Calculated properties

amorphous Si₃N₄ film surface with NH₂ and NH site densities of 4.3 and 4.3 nm⁻², respectively, reaction [C5H7O2]* + Ru(cymene)(chd) → [C5H7O2]Ru(cymene)* + chd (Ru(cymene)(chd) = (1,3-cyclohexadiene)(p-cymene)ruthenium) at a full inhibitor layer of acetylacetone (enol) (bound by Hacac + NH2* → C5H7O2* + NH3; 3.4 per nm²), A = 1.16 nm² per cell
functional: rev-vdW-DF2//r2SCAN+rVV10
remark: not checked against measurements; its edge-sharing tetrahedra may be unusually reactive; one patch of a glass that a learned potential made; the slab has a lower form
ΔEr for non-interacting reactants going to non-interacting products: 2.15 eV

2H-WSe₂ (P63/mmc) substitutionally doped with arsenic to 5.0×10²⁰ cm⁻³ (1.56% of the selenium sites), non-SOC calculation, bulk layered phase, ordered array of charge-neutral dopants, undoped lattice constants from r2SCAN+rVV10
functional: TASK on r2SCAN+rVV10 geometries
remark: not checked against measurements
energy of the conduction valley at 0.25 of the way from K to H relative to the band edge (undoped host): 0.096 eV
change on doping in the energy of the conduction valley at 0.25 of the way from K to H relative to the band edge: 0.000 eV
depth of the valence valley at K below the valence band edge (undoped host): 0.222 eV
change on doping in the depth of the valence valley at K below the valence band edge: -0.025 eV

δ-gallium [R3̄m, #166], r2SCAN-relaxed structure
functional: r2SCAN + Boltzmann transport with a constant mean free path
remark: not checked against measurements
Δρ⊥/ρ0 (orbital, averaged over three axes, Bλ = 100 T·nm): 10 %
Δρ⊥/ρ0 (orbital, averaged over three axes, Bλ = 1000 T·nm): 140 %
longitudinal orbital magnetoresistance Δρ/ρ at Bℓ = 100 T nm, averaged over three axes: 6.1 %
longitudinal orbital magnetoresistance Δρ/ρ at Bℓ = 1000 T nm, averaged over three axes: 58 %

perovskite BaTiO₃ with 1 substitutional Ba_Ti and 1 V_O in 8 formula units, energetically preferred among sampled configurations, mechanically free
functional: HSE06 on r2SCAN+rVV10 geometries
remark: not checked against measurements
energy relative to 0.875 perovskite BaTiO3 + 0.25 rock-salt BaO: 130.0 meV per formula unit

interstitial H in amorphous InGaZnO4 (cooled at 3 K/ps), mean over sites
functional: DD-PBE0
remark: a learned potential made the glass; not checked against measurements; some of its traps are shallow in r2SCAN, and may ionise in a larger cell
ΔE(hydride → OH beside 2 trapped e⁻, q = -1): -0.26 eV

B20 cobalt monosilicide, Si-site vacancy
functional: r2SCAN meta-GGA
remark: not checked against measurements
relaxation volume: 0.2 Å³
defect-induced magnetic moment change ΔM: 5.8 Bohr magnetons
slope of the defect formation energy versus biaxial strain in the (001) plane (tensile positive): -3 meV/%
formation energy change per unit tensile strain under [100] uniaxial stress: -1 meV/%

alpha-Al2O3 [R-3c], Mg on Al's site next to interstitial H, charge +1, spin 1/2, about C1 symmetry, nucleus: H with 1 O at 0.99 Å, part of the defect, 2.35 Å from the atom with the most spin
functional: PBEsol on HSE06 geometries
remark: this charge is never the stable one
isotropic hyperfine constant a of the ¹H nucleus: 0.10 MHz
T(¹H) (A∥ = A_iso + 2T): 3.34 MHz
∫(ρ↑ − ρ↓) dV over the atom's Voronoi cell: 0.000 electrons

Si–H bond-breaking reaction of silicon with HF in aqueous media (cluster model: Si(SiH₃)₂(OH)–H), with 3 extra explicit water molecules and 1 M etchant, via an associative route
functional: LC-ωPBE-D3(BJ)/SMD//B3LYP-D4
remark: this method missed its lab check; in ωB97M-V/SMD it lies below a neighboring minimum, so is no barrier from that side
free energy of TS1 with respect to the isolated reactants at 25 °C (Si–F formation with 2 H transfers): 57.5 kJ/mol

4-monolayer MoS₂ film with an AbA BaB AcA CaC layer arrangement, stacking listed bottom to top, anions in uppercase
functional: DFT-LDA
remark: not checked against measurements; the LDA lacks long-range dispersion
interlayer binding energy per unit area per interface: 12.82 meV/Å^2

amorphous SiO2 with 1.4 free OH per nm², etch step (*O)3Si(OH) + HF(g) → (*O)2SiF(OH) + *OH (HF breaking the Si-O back bond), at the Si that starts bonded to O at 1.62, O at 1.64, O at 1.64 and O at 1.66 Å, whose 1.64 Å bond breaks, 1.45 nm² cell
functional: HSE06-D3(BJ)//r2SCAN+rVV10
remark: not checked against measurements; a lower adsorbed state, with the proton already passed, may exist; one patch of a glass that a learned potential made; one site of one small amorphous model; the surface is metastable, as it has a lower form
energy of adsorption before reaction (negative = favourable): -0.58 eV

ZB indium phosphide, Ga atom occupying a P lattice site, net magnetization 2 μB (q = +2), 3 μB (q = +1)
functional: HSE06 hybrid DFT
remark: one charge is never the lowest (negative U); the same atoms are lower as another defect; the spin is unsure; such values missed their lab check
effective vibrational energy ħΩ of the charge +2 state along the +2/+1 configuration coordinate: 8 meV
ΔE_rel at q = +1, initial geometry q = +2: 0.67 eV
electron–phonon coupling strength (Huang–Rhys factor) in charge state +1, from the geometry of charge state +2: 37
effective vibrational energy ħΩ of the charge +1 state along the +2/+1 configuration coordinate: 17 meV
photoluminescence linewidth at 0 K for recombination of a conduction-band electron with the defect in charge state +2: 0.23 eV

the gas-phase dissociative electron attachment e⁻ + TiF4(C2H4) → TiF3(C2H4) + F⁻
functional: PBE0-D3(BJ)//ωB97X-D3(BJ)
remark: not checked against measurements
thermodynamic threshold energy at 0 K: 1.83 eV

A-type lanthanum oxide, C atom occupying an O lattice site, charge -1, spin 1/2, on the O site with 6 La at a mean 2.73 Å, about D3d symmetry, nucleus: La with 6 O at 2.39 to 2.78 Å and 1 C at 2.73 Å, 2.73 Å from the atom with the most spin, mean of 6 alike
functional: HSE06 hybrid DFT
∫(ρ↑ − ρ↓) dV over the atom's Voronoi cell: 0.021 electrons
net s-electron spin within the atom's projector augmented-wave sphere: 0.001 electrons
spin-up minus spin-down p occupation in the atom's PAW sphere: 0.005 electrons
Nd↑ − Nd↓ in the atom's PAW sphere: 0.005 electrons
f-orbital spin population in the atom's PAW sphere: 0.004 electrons

polar orthorhombic (Pca21) Hf₀.₅Zr₀.₅O₂ with Y on 12.5% of the cation sites and compensating vacancies on 3.12% of the O sites, (001) film, 0% biaxial strain, Hf₁₄Zr₁₄Y₄O₆₂ SQS cell, single domain, axis 1 = long axis, axis 3 ∥ P (fluorite reference)
functional: DFT-LDA
remark: not checked against measurements
stiffness coefficient C44: 72 GPa
stiffness coefficient C55: 69 GPa
stiffness coefficient C66: 99 GPa

amorphous ternary oxide containing indium and zinc in a mole ratio of 1 to 5, Zn atom (bonded to 4 O; 2.42 Å from the defect) at interstitial H (charge -1; as H on metal; nearest metals Zn at 1.6 Å, Zn at 1.9 Å, Zn at 2.4 Å, Zn at 2.4 Å and Zn at 2.9 Å)
functional: r2SCAN meta-GGA
remark: such values missed their lab check; a learned potential made the glass; usually not the lowest form at this charge
electric quadrupole interaction constant C_Q(⁶⁷Zn): -16.3 MHz
asymmetry ηQ of the quadrupole coupling tensor: 0.53

cleavage of the Ni(CO)–N₂ bond in gas-phase Ni(CO)(N₂)
functional: CCSD(T)//ωB97X-D3(BJ)
remark: not checked against measurements; some of this molecule's thresholds have a large triples correction
bond dissociation energy at 0 K: 1.17 eV